Calculated properties

1. Ho2CP2O2 (C2/m): PBEsol V/N 17 Å3/atom
2. MgYPdAu, (110) film, about 12 Å thick: PBEsol lattice parameter along the a axis 4.775 angstrom, b-axis length 6.753 angstrom, mean NN distance 2.830 angstrom, vertical height h between the lowest and highest atoms 9.735 angstrom
3. 2H-molybdenum ditelluride, Pb incorporated on the Mo sublattice, 1 in 8: rVV10 calculated ε(lowest unoccupied) − ε(highest occupied) 0.000 eV
4. CdSb6S8I4 (P-1), neutral S self-interstitial, 38-atom cell, from the pure elements: optPBE-vdW (remark: doubtful: it includes the strain energy of another functional's geometry) defect formation energy 0.9 eV
5. Co17Sb (P-6m2), far pair: AM05 N(E) within ~0.4 eV of E_F 1.070 states/eV per atom, spin polarization near the Fermi level -55.80 %, maximum local spin moment 1.651 μB
6. Cr3W3B8 (P-1): BEEF-vdW (remark: doubtful: it includes the strain energy of another functional's geometry) Cr3B4–W3B4 mixing energy (Immm endmembers as reference) 3.678 meV per atom
7. MgSc2Hf (P4/mmm), (110) slab, 11.3 Å film: SevenNet-0 (machine-learned potential) surface formation energy 1.0 J/m^2
8. ScZrBi (I4/mmm), Hf incorporated on the Zr sublattice, 1 in 10: HSE06 energy of substitution 0.3 eV